First-principles data

Q: What does rSCAN give for Pt9CdIn2 in P-3m1 (remark: doubtful: it includes the strain energy of another functional's geometry)?
A: The mixing energy relative to Pt3In and Pt3Cd in the Pm-3m structure is 0.303 meV/atom.